Simulation summary

Hf$_2$CN(10$\bar{1}$1) (P6$_3$/mmc) by r2SCAN meta-GGA → E$_{surf}$ 2.37 J/m2
LiCa$_7$Mg$_{16}$F$_{48}$(1 1 0) (C2) by r2SCAN meta-GGA (remark: may be polar) → E$_{surf}$ 0.68 J/m2
Ti2WAl (Fm-3m) by r2SCAN meta-GGA → formation enthalpy -0.27 eV atom⁻¹
HfTiNb$_2$C$_4$ (P2/m) by r2SCAN meta-GGA → volumetric mass density 8.46 g/cm3, energy above the lowest-energy combination of other phases 20 meV atom⁻¹, atomisation energy per atom 7.64 eV atom⁻¹, density of states at the Fermi energy 0.31 per eV per atom
Ag2CdSnTe2Se2 (Fmm2) by HSE06 hybrid DFT → theoretical energy gap 0.41 eV
CuMg(OH)4 (P-1) by r²SCAN+U+rVV10 → net spin moment 0.00 μB per atom
TiSi$_2$O$_6$ (C2/c) by r2SCAN meta-GGA → volume per atom 14.0 Å3/atom
Ba$_3$Lu$_2$O$_5$I$_2$ (I4/mmm) by r2SCAN meta-GGA → formation enthalpy -3.11 eV atom⁻¹
chalcopyrite zinc silicon arsenide (I$\bar{4}$2d), H$_{i}$ by r²SCAN, against HSE06's band edges → defect donor level below the conduction band edge 0.98 eV, E$_A$ − E$_V$ 0.78 eV, deepest defect transition level, from the nearer of the VBM and CBM 0.78 eV, formation energy of H_i⁺ at the VBM 1.15 eV
Cs$_2$Pt$_4$Ge$_3$Si (Amm2) by r2SCAN meta-GGA → bulk elastic modulus 37 GPa
Ti3VC3N (I4132) by DFT (PBEsol) → volumetric mass density 5.39 g/cm3, energy above the lowest-energy combination of other phases 18 meV atom⁻¹, density of states at the Fermi energy 0.31 per eV per atom
RbNa$_2$PO$_4$ (I$\bar{4}$2m) by r2SCAN meta-GGA → shear modulus 26 GPa, tensile modulus 68 GPa
Ir$_3$PtP$_2$ (I4$_1$md) by r2SCAN meta-GGA → formation enthalpy -0.46 eV atom⁻¹
Tl$_2$Mg$_{12}$Zn$_{12}$Te$_{13}$Se$_{13}$ (P1) by HSEsol → theoretical energy gap 1.55 eV
Nd$_2$O$_2$Se (neodymium oxyselenide) (P$\bar{3}$m1), non-spin-polarized by r2SCAN meta-GGA → volumetric mass density 6.78 g/cm3
Hf$_3$V$_2$Si$_3$ (P6$_3$/mcm) by r2SCAN meta-GGA → largest site-resolved magnetic moment 1.06 μB, volume magnetization μ$_{0M}$ 0.00 T, magnitude of the spin polarisation P at the Fermi energy 0.00 %, magnetic energy difference ΔE = E$_{other}$ − E$_{FM}$ (lowest-energy other order) -41 meV per magnetic atom
Gd$_3$AlS$_6$(1 1 0) (Cmc2$_1$) by r2SCAN meta-GGA → E$_{surf}$ 0.62 J/m2
AuThN(0 0 1) (P4/nmm) by r2SCAN meta-GGA → E$_{surf}$ 0.64 J/m2
HfTi$_2$O$_6$ (C2/m) by r2SCAN meta-GGA → volume per atom 11.4 Å3/atom
Ba$_2$Hg$_5$In (Pmmn) by r2SCAN meta-GGA → volume per atom 30.8 Å3/atom
B$_4$C (boron carbide) (Cm) by r2SCAN meta-GGA → volume per atom 7.2 Å3/atom
Hf3B4N (P63/mmc) by r2SCAN meta-GGA → shear modulus 222 GPa, tensile modulus 520 GPa
L12 Pt3Pb (Pm-3m) by r2SCAN meta-GGA → shear modulus 47 GPa, tensile modulus 130 GPa
Ga$_2$SiO$_4$ (Pna2$_1$) by r2SCAN meta-GGA → volume per atom 14.8 Å3/atom
Pb$_8$Te (I4/mmm) by r²SCAN+rVV10 → net spin moment 0.00 μB per atom
CeTi14Sn4TcO40 (P-1) by r2SCAN meta-GGA → volumetric mass density 5.06 g/cm3, energy above the lowest-energy combination of other phases 50 meV atom⁻¹, atomisation energy per atom 6.30 eV atom⁻¹
Ca6Zr7Tc(BO3)14 (R-3) by r2SCAN meta-GGA → volumetric mass density 3.82 g/cm3, energy above the lowest-energy combination of other phases 70 meV atom⁻¹, atomisation energy per atom 6.82 eV atom⁻¹
Y$_4$Sb$_3$O(1 1 1) (P4/nmm) by DFT (PBEsol) → E$_{surf}$ 0.78 J/m2
Sc$_2$V$_4$O$_9$ (P$\bar{3}$c1) by HSE06 hybrid DFT → formation enthalpy -3.06 eV atom⁻¹
HoPaO4 (P4/mmm) by r2SCAN meta-GGA → volume per atom 12.7 Å3/atom
ordered Zr$_{0.75}$Ti$_{0.25}$C(3 1 $\bar{1}$) (C2/m) by the study of adsorption in BEEF-vdW (on RPBE's structures) → standard deviation of the hydrogen adsorption energy over the BEEF-vdW ensemble 0.11 eV, standard deviation of the nitrogen adsorption energy over the BEEF-vdW ensemble 0.19 eV, BEEF-vdW error estimate for the adsorption energy of hydrogen relative to that of nitrogen 0.13 eV
ZrCo2P2 (I4/mmm) by a learned potential, on a structure that the potential relaxed and DFT didn't → MLIP-relaxed volume (no DFT relaxation) 12.57 Å3/atom, MLIP formation energy (MLIP-relaxed structure, no DFT relaxation) -0.946 eV atom⁻¹, machine-learned force field energy above the hull of competing phases (MLFF-optimised geometry, not optimised by DFT) 58 meV atom⁻¹